Computed values

Compound & Space group & Functional & Result \\
\hline
orthorhombic Li2AgPbF8 & #65 & r2SCAN shifted to the HSE06 gap & refractive index at 589 nm (along a) 1.92; refractive index at 589 nm (along b) 1.54; refractive index at 589 nm (along c) 1.61 \\
tetragonal La10S19 & #86 & r2SCAN shifted to the HSE06 gap & refractive index at 589 nm (across c) 3.01; refractive index at 589 nm (along c) 2.77 \\
tetragonal ordered Cs0.5K0.5CaAs & #99 & r2SCAN+rVV10 shifted to the HSE06 gap & refractive index at 589 nm (across c) 2.73; refractive index at 589 nm (along c) 2.72 \\
tetragonal Ba2ZnF6 & #139 & r2SCAN shifted to the HSE06 gap & refractive index at 589 nm (across c) 1.58; refractive index at 589 nm (along c) 1.57 \\
double perovskite Tb2NiMnO6 & - & r2SCAN+U shifted to the HSE06 gap & refractive index at 589 nm (at 18° from c) 2.39; refractive index at 589 nm (at 16° from a) 2.42; refractive index at 589 nm (along b) 2.45 \\
triclinic C33H34BLiN2O6 & #1 & r2SCAN+rVV10 shifted to the HSE06 gap & refractive index at 589 nm (at 36° from c) 1.63; refractive index at 589 nm (at 51° from b) 1.81; refractive index at 589 nm (at 35° from a) 1.84 \\
YAgF4 & I41md & r2SCAN shifted to the HSE06 gap & refractive index at 589 nm (across c) 1.51; refractive index at 589 nm (along c) 1.54 \\
monoclinic C4H8CrO5 & #15 & r2SCAN+U+rVV10 shifted to the HSE06 gap & refractive index at 589 nm (at 55° from a) 1.57; refractive index at 589 nm (along b) 1.62; refractive index at 589 nm (at 28° from c) 1.70 \\
C2H8Cl3CuN & C2/c & r2SCAN+rVV10 shifted to the HSE06 gap & refractive index at 589 nm (at 62° from c) 1.64; refractive index at 589 nm (along b) 1.80; refractive index at 589 nm (at 26° from a) 1.83 \\
KPuP2S7 & P21/c & r2SCAN shifted to the HSE06 gap & refractive index at 589 nm (at 5° from a) 2.10; refractive index at 589 nm (along b) 2.14; refractive index at 589 nm (nearly perpendicular to the ab plane) 2.19 \\
CuCo(SO4)2 & P21/c & r2SCAN+U shifted to the HSE06 gap & refractive index at 589 nm (nearly perpendicular to the bc plane) 1.73; refractive index at 589 nm (along b) 1.78; refractive index at 589 nm (at 3° from c) 1.86 \\
Rb2KNpSe4 & P2/m & r2SCAN+rVV10 shifted to the HSE06 gap & refractive index at 589 nm (along b) 2.20; refractive index at 589 nm (at 52° from a) 2.18; refractive index at 589 nm (at 34° from c) 2.55 \\